Simulation summary

DD-r2SCAN run on β-Ga₂O₃ in C2/m, #12, bismuth incorporated on the gallium sublattice, gallium site having 6 oxygen neighbours, mean distance 2.00 Å, excess of spin-up over spin-down worth 1 μB at charge +1 and 0 μB at charge 0 finished: mass-weighted lattice relaxation ΔQ between the +1 and 0 charge states = 1.87 amu^½ Å, peak atomic displacement for the +1/0 charge-state pair = 0.13 angstrom
DFT (r2SCAN) run on wurtzite GaN in P63mc, B on Ga's site next to Li on Ga's site, net spin 1 μB at charge +1 and 0 μB at charge 0, in a metastable form at charge +1 (remark: the same atoms are lower as another defect; the spin is unsure; one charge would lose its carrier to a band) finished: mass-weighted lattice relaxation ΔQ between the +1 and 0 charge states = 0.79 amu^½ Å, peak atomic displacement for the +1/0 charge-state pair = 0.09 angstrom
DD-r2SCAN run on rutile (TiO₂), osmium incorporated on the titanium sublattice, net magnetization 2 μB (q = 0), 1 μB (q = -1) (remark: depends on the cell's size) finished: mass-weighted lattice relaxation ΔQ between the 0 and -1 charge states = 2.34 amu^½ Å, peak atomic displacement for the 0/-1 charge-state pair = 0.11 angstrom
DD-r2SCAN run on HfZrO4 in Pc, Sr on Hf's site, net spin 1 μB at charge -1 and 0 μB at charge -2 (remark: one charge is never the lowest (negative U)) finished: mass-weighted lattice relaxation ΔQ between the -1 and -2 charge states = 3.23 amu^½ Å, peak atomic displacement for the -1/-2 charge-state pair = 0.29 angstrom
hybrid DFT (HSE06) run on wurtzite AlN in P6₃mc, #186, palladium incorporated on the aluminum sublattice, net magnetization 3 μB (q = 0), 2 μB (q = -1) finished: mass-weighted lattice relaxation ΔQ between the 0 and -1 charge states = 0.95 amu^½ Å, peak atomic displacement for the 0/-1 charge-state pair = 0.13 angstrom
DFT (r2SCAN) run on rutile SnO₂, iridium incorporated on the tin sublattice, net magnetization 2 μB (q = +1), 1 μB (q = 0) finished: mass-weighted lattice relaxation ΔQ between the +1 and 0 charge states = 1.12 amu^½ Å, peak atomic displacement for the +1/0 charge-state pair = 0.04 angstrom
hybrid DFT (HSE06) run on O interstitial near the amorphous Al₂O₃/bixbyite In₂O₃(001) interface, 0.0 Å into the amorphous Al2O3 from interface 2, bonded to 1 Al + 1 In + 1 O at charge +2, bonded to 4 In at charge -2 (remark: one site in one model; one charge is only metastable; the defect moves or rebonds away from this site; its depth differs with its charge; this method missed its lab check; includes rebonding) finished: 1D configuration coordinate offset ΔQ, charge states 0/-2 = 20.0 amu^½ Å
DD-r2SCAN run on diamond cubic Si, defect pair of a substitutional gold impurity and a vanadium interstitial defect, net magnetization 1 μB (q = +1), 2 μB (q = 0) (remark: may be a broken-symmetry spin state) finished: mass-weighted lattice relaxation ΔQ between the +1 and 0 charge states = 1.25 amu^½ Å, peak atomic displacement for the +1/0 charge-state pair = 0.06 angstrom
DD-r2SCAN run on alpha-Al₂O₃, defect pair of lanthanum incorporated on the aluminum sublattice and an oxygen vacancy, net spin moment: 0 μB for charge +2, 1 μB for charge +1, metastable defect configuration for charge +2 finished: mass-weighted lattice relaxation ΔQ between the +2 and +1 charge states = 2.28 amu^½ Å, peak atomic displacement for the +2/+1 charge-state pair = 0.19 angstrom
DFT (r2SCAN) run on tetragonal SrTiO₃, rhenium incorporated on the titanium sublattice, net magnetization 0 μB (q = +3), 1 μB (q = +2) (remark: depends on the cell's size; may include a distortion of the host itself) finished: mass-weighted lattice relaxation ΔQ between the +3 and +2 charge states = 1.57 amu^½ Å, peak atomic displacement for the +3/+2 charge-state pair = 0.08 angstrom
hybrid DFT (HSE06) run on interface-adjacent H interstitial at the coherent Al₀.₂₅Ga₀.₇₅As/GaAs(001) heterointerface, 2.8 Å into the Al0.25Ga0.75As from interface 1, bonded to 1 As + 1 Ga at charge +1, bonded to 1 Al at charge -1 (remark: one site in one model; its depth differs with its charge; this method missed its lab check; includes rebonding) finished: 1D configuration coordinate offset ΔQ, charge states +1/-1 = 8.6 amu^½ Å
DFT (r2SCAN) run on 2H-WSe₂, selenium vacancy, net magnetization 0 μB (q = 0), 1 μB (q = -1) finished: mass-weighted lattice relaxation ΔQ between the 0 and -1 charge states = 2.24 amu^½ Å, peak atomic displacement for the 0/-1 charge-state pair = 0.09 angstrom
DD-r2SCAN run on zincite (ZnO), ruthenium incorporated on the zinc sublattice, net spin moment: 4 μB for charge +2, 5 μB for charge +1, metastable defect configuration for charge +2 finished: mass-weighted lattice relaxation ΔQ between the +2 and +1 charge states = 7.36 amu^½ Å, peak atomic displacement for the +2/+1 charge-state pair = 0.91 angstrom
hybrid DFT (HSE06) run on interstitial H near the interface of Al2O3 on Al0.25Ga0.75N(0001), 5.1 Å into the amorphous Al2O3 from interface 1, the Ga face, (0001), of Al0.25Ga0.75N against Al2O3, bonded to 1 O at charge +1, bonded to 2 Al at charge -1 (remark: one site in one model; its depth differs with its charge; this method missed its lab check; includes rebonding) finished: 1D configuration coordinate offset ΔQ, charge states +1/-1 = 8.7 amu^½ Å
DD-r2SCAN run on baddeleyite-type HfO₂, defect pair of calcium incorporated on the hafnium sublattice and an oxygen vacancy, on O bonded to 3 Hf at 2.08 Å on average, magnetization 0 μB per cell at charge 0 and 1 μB per cell at charge -1, not the lowest-energy form at charge -1 finished: mass-weighted lattice relaxation ΔQ between the 0 and -1 charge states = 3.51 amu^½ Å, peak atomic displacement for the 0/-1 charge-state pair = 0.31 angstrom
DD-r2SCAN run on 4H-SiC, defect pair of sulfur incorporated on the carbon sublattice and a carbon interstitial, h configuration on the C sublattice, M(q = +2) = 0 μ_B, M(q = +1) = 1 μ_B (remark: it has rearranged away from the named sites; the pair isn't bound at some charges) finished: mass-weighted lattice relaxation ΔQ between the +2 and +1 charge states = 3.52 amu^½ Å, peak atomic displacement for the +2/+1 charge-state pair = 0.43 angstrom
DFT (r2SCAN) run on rhombohedral LaAlO3 in R-3c, Cu on Al's site, net spin 1 μB at charge -1 and 0 μB at charge -2 finished: mass-weighted lattice relaxation ΔQ between the -1 and -2 charge states = 2.40 amu^½ Å, peak atomic displacement for the -1/-2 charge-state pair = 0.14 angstrom
DFT (r2SCAN) run on zircon-type HfSiO₄, silicon antisite on the hafnium site, net magnetization 0 μB (q = 0), 1 μB (q = -1) finished: mass-weighted lattice relaxation ΔQ between the 0 and -1 charge states = 5.98 amu^½ Å, peak atomic displacement for the 0/-1 charge-state pair = 0.55 angstrom
DFT (r2SCAN) run on CuAu-type In₀.₅Ga₀.₅As, iron incorporated on the gallium sublattice, net magnetization 5 μB (q = 0), 4 μB (q = -1) (remark: one charge would lose its carrier to a band) finished: mass-weighted lattice relaxation ΔQ between the 0 and -1 charge states = 1.22 amu^½ Å, peak atomic displacement for the 0/-1 charge-state pair = 0.03 angstrom
DD-r2SCAN run on zinc-blende GaAs in F4̄3m, #216, arsenic interstitial, net spin moment: 1 μB for charge 0, 0 μB for charge -1, metastable defect configuration for charge 0 finished: mass-weighted lattice relaxation ΔQ between the 0 and -1 charge states = 8.03 amu^½ Å, peak atomic displacement for the 0/-1 charge-state pair = 0.37 angstrom
DD-r2SCAN run on zinc-blende GaP in F4̄3m, #216, iridium incorporated on the gallium sublattice, net magnetization 3 μB (q = -1), 2 μB (q = -2) (remark: the spin is unsure) finished: mass-weighted lattice relaxation ΔQ between the -1 and -2 charge states = 2.62 amu^½ Å, peak atomic displacement for the -1/-2 charge-state pair = 0.14 angstrom
DFT (r2SCAN) run on C in Fd-3m, O on C's site next to a vacancy of C, net spin 2 μB at charge 0 and 3 μB at charge -1 (remark: the spin is unsure) finished: mass-weighted lattice relaxation ΔQ between the 0 and -1 charge states = 1.55 amu^½ Å, peak atomic displacement for the 0/-1 charge-state pair = 0.29 angstrom
DD-r2SCAN run on β-Si₃N₄, defect pair of a silicon vacancy and a hydrogen interstitial defect, net spin moment: 0 μB for charge -1, 1 μB for charge -2, metastable defect configuration for charge -1 (remark: a lower electronic state was found; one charge is never the lowest (negative U)) finished: mass-weighted lattice relaxation ΔQ between the -1 and -2 charge states = 0.76 amu^½ Å, peak atomic displacement for the -1/-2 charge-state pair = 0.09 angstrom
hybrid DFT (HSE06) run on Al₂O₃/In₀.₅Ga₀.₅As(110) with Ga_As near the interface, interface 1, upper (110) surface of In₀.₅Ga₀.₅As adjoining Al₂O₃: site 3.1 Å within In₀.₅Ga₀.₅As, bonded to 2 Ga + 2 In (remark: one site in one model; one charge is only metastable; this method missed its lab check; includes rebonding) finished: 1D configuration coordinate offset ΔQ, charge states +2/0 = 16.2 amu^½ Å